Computed values

Compound  Symmetry  System  Theory  Remark  Result
m-HfO₂  -  N_O–Nb_Hf complex, charge +1, spin 1/2, on the O site with 3 Hf at a mean 2.08 Å, about C1 symmetry, nucleus: Hf with 6 O at 2.04 to 2.24 Å and 1 N at 2.17 Å, 2.17 Å from the atom with the most spin  hybrid DFT (HSE06)  this charge is never the stable one  N↑ − N↓ in the atom's Voronoi cell 0.002 electrons; atomic d spin population ρ_d (PAW sphere) -0.002 electrons
4H-SiC  P6₃mc, No. 186  substitutional Cl on the C site complexed with substitutional vanadium on the Si site, 4H polytype, charge +3, spin 1/2, on the quasi-cubic site of C and the quasi-cubic site of Si, about Cs symmetry, nucleus: Si with 4 C at 1.87 to 1.90 Å, 3.21 Å from the atom with the most spin, mean of 2 alike  DD-PBE0 on HSE06 geometries  -  N↑ − N↓ in the atom's Voronoi cell 0.003 electrons